Simulation summary

## single W adatom on W(110) with 25% of the surface-layer atoms replaced by Zr
PBEsol results
remark: not checked against measurements; the added element's arrangement is assumed
hopping diffusion barrier in the easiest direction: 2.451 eV

## a single Sn adatom on Ru(10-10)
RPBE results
remark: the same calculation in r2SCAN+rVV10 missed its lab check on barriers; the program warned about an electronic state; the slab's magnetism may be an artefact
hopping diffusion barrier in the easiest direction: 0.238 eV
hopping diffusion barrier in the second easiest direction: 0.970 eV

## a single Ga adatom on Mo(110)
RPBE results
remark: the same calculation in r2SCAN+rVV10 missed its lab check on barriers
hopping diffusion barrier in the easiest direction: 0.371 eV

## a single Ta adatom on Al(110)
RPBE results
remark: the same calculation in r2SCAN+rVV10 missed its lab check on barriers; the adatom is metastable, as it's lower once it enters or rearranges the surface; it may sink or react before it hops
hopping diffusion barrier in the easiest direction: 2.139 eV

## a single H adatom on Zn(0001)
RPBE results
remark: the same calculation in r2SCAN+rVV10 missed its lab check on barriers
hopping diffusion barrier in the easiest direction: 0.139 eV

## Cu_1 on Pt(100)
RPBE results
remark: the same calculation in r2SCAN+rVV10 missed its lab check on barriers
hopping diffusion barrier in the easiest direction: 0.673 eV
barrier for exchange with a surface atom: 0.656 eV